DFT results

wurtzite AlN (P63mc, hexagonal), H interstitial neighboring a C substitutional on N (H(i)–C(N)), charge -1, spin 1/2, about Cs symmetry, nucleus: Al with 3 N at 1.90 to 1.92 Å and 1 C at 1.92 Å, 3.64 Å from the atom with the most spin
functional: PBEsol on HSE06 geometries
remark: this charge is never the stable one; the isotropic part lacks core polarization
isotropic hyperfine parameter a for ²⁷Al: 164 MHz
²⁷Al anisotropic hyperfine constant b (A∥ = a + 2b): 11.0 MHz

α-Al2O3 (R-3c, rhombohedral), H interstitial neighboring a C substitutional on O (H(i)–C(O)), charge 0, spin 1/2, about C1 symmetry, nucleus: Al with 5 O at 1.83 to 2.04 Å and 1 C at 2.08 Å, 2.08 Å from the atom with the most spin
functional: DFT-HSE06
remark: the isotropic part lacks core polarization
isotropic hyperfine parameter a for ²⁷Al: 73.2 MHz
²⁷Al anisotropic hyperfine constant b (A∥ = a + 2b): 10.4 MHz